Calculations on NpCCl (C2/m) with r2SCAN+rVV10 yield a hole effective mass along [010] of 1.4 m_0, an effective hole mass along a direction tilted 12° from the normal to the b–c plane of 4.5 m_0 and an effective hole mass along a direction tilted 12° from the c axis of 20 m_0.

With r2SCAN+rVV10, we obtain for ZnSrBaSe$_{3}$ (Pnma) a hole effective mass along [001] of 1.2 m_0, an effective hole mass parallel to a of 1.2 m_0 and a hole effective mass along [010] of 1.6 m_0.